Simulation summary

## monoclinic Al2WO5 (aluminum tungsten oxide) (P21/c)
HSE06 results
magnetization M: 0.0 μB per atom

## monoclinic Ga2Sc4Fe3Mn3O18 (Cm)
r²SCAN+U results
remark: the magnetic order is undecided
magnetization M: 0.3 μB per atom

## monoclinic Fe-Cu compound Fe3Cu5 (C2/m)
r2SCAN results
remark: the magnetic order is undecided
magnetization M: 0.0 μB per atom

## Mn4BeAlB4 (I-4m2)
r2SCAN results
magnetization M: 0.0 μB per atom

## monoclinic BiCo2GaO5 (bismuth cobalt gallium oxide) (P21/c)
r²SCAN+U+rVV10 results
magnetization M: 0.0 μB per atom

## triclinic BaSnRuO5 (barium tin ruthenium oxide) (P-1)
r2SCAN results
magnetization M: 0.0 μB per atom

## monoclinic BaNi3Se4 (barium nickel selenide) (Pc)
r2SCAN results
magnetization M: 0.0 μB per atom

## monoclinic boron oxide (B2O3) (Cc)
r²SCAN+rVV10 results
magnetization M: 0.0 μB per atom

## monoclinic PdGa2O5 (palladium gallium oxide) (P2/m)
r2SCAN results
magnetization M: 0.0 μB per atom

## orthorhombic Rb2CrTe2 (rubidium chromium telluride) (Cmce)
r²SCAN+rVV10 results
remark: the magnetic order is undecided
magnetization M: 0.0 μB per atom

## trigonal Ni-Zn-Al compound NiZn2Al (P3m1)
r2SCAN results
magnetization M: 0.0 μB per atom

## beta-AuTi3
r2SCAN results
magnetization M: 0.0 μB per atom